First-principles data

Cs₄ClF₃ [Pm-3m, cubic]
functional: PET-OMAD-S (machine-learned potential)
remark: doubtful: the cell and its end members may not have kept one structure
energy of mixing from CsF and CsCl in the Fm-3m structure: 84.29 meV/atom